DFT results

formula; symmetry; system; experimental value; theory; remark; result
SiSn; Pmma; -1.5% biaxial strain in the (001) plane; -; PBE; -; "cell parameter a 4.147 angstrom; lattice constant b 4.236 angstrom; length of lattice vector c 6.200 angstrom; calculated density 4.476 g/cm^3; nearest-neighbor distance averaged over all atoms 2.524 angstrom; minimum distance from Sn to its nearest neighbors 2.611 angstrom"
CoFe; P21/m; -; Fe0.5Co0.5 (B2, Pm-3m): ordered moment 3 μB (for Fe, ordered alloy, approximate value, polarised neutron diffraction); PBE; -; "D(E) averaged from about 0.4 eV below to about 0.4 eV above EF 0.891 states/eV per atom; spin polarisation of the electronic states near the Fermi level -57.88 %; maximum site-projected spin moment 2.586 μ_B"
ordered Zr₀.₅Ti₀.₅O₂; Pmn2₁; uniaxial strain ε = +3% along [100]; -; PBE; -; "maximum distance from Zr to its first-shell neighbors 2.090 angstrom; mean strain normal to the load axis -0.965 %"
GaSn; Imm2; +1% biaxial strain in the (001) plane; -; PBE; -; "maximum distance from Ga to its first-shell neighbors 3.309 angstrom; strain along the (001) plane normal -0.999 %"
IrCo2; P3m1; +0.5% uniaxial strain along [1-100]; -; MACE-MPA-0 (machine-learned potential); -; average volume per atom 12.4 A^3/atom
Pb2HfNbO6; R3m; -; -; PBEsol; -; "D(E) averaged from about 0.2 eV below to about 0.2 eV above EF 0.405 states/eV per atom; relative energy E_rel (reference: P4/mmm structure) 2.95 meV/atom"
Fe3CoPt3Ni5; Pmmm; -; -; r2SCAN; doubtful: it includes the strain energy of another functional's geometry; ΔEf -0.20 eV atom⁻¹
ordered SrTi₀.₅Zr₀.₅O₃; P4/mmm; pressurized to 6 GPa; -; PBEsol; -; relative volume change -3.155 %
cubic perovskite PbCsBr₃; -; [110]–[001] shear strain: +5.4%; -; PBEsol; without LO-TO splitting; ω_max(Γ) 104 1/cm
ordered Hf₀.₅Ti₀.₅F₄; P2; -; -; PET-MAD-S 1.6+D3(BJ) (machine-learned potential); -; compression modulus 15 GPa
Ga₃Sc₂YN₆; Cm; -; -; PW91; -; calculated minimum direct band gap 1.137 eV
ordered Cd₀.₈Hg₀.₂Se; I-4m2; (100) biaxial strain, ε = +2%; -; CHGNet 0.3.0 (machine-learned potential); -; "ΔE vs. the undeformed cell 2.621 meV/atom; mean in-plane stress (negative in compression) 0.665 GPa"